DFT results

| crystal | space group | method | density of states at the Fermi level [per eV per atom] |
|---|---|---|---|
| ZnNiGe | I4/mmm, #139 | r²SCAN | 0.38 |
| Mg2AlTi3S8 | R-3m | r²SCAN | 0.22 |
| Mn2Cs3Br8 | R-3m, #166 | r2SCAN+U+rVV10 | 0.60 |
| SnV8 | I4/mmm, #139 | r²SCAN | 1.00 |
| Ca3Rh4Ge4 | Immm | r²SCAN | 0.41 |
| InHfCu2 | P6_3/mmc, #194 | r²SCAN | 0.31 |
| ZnPtPd | Cmcm, #63 | r²SCAN | 0.41 |
| rock-salt thorium monosulfide | - | r²SCAN | 0.63 |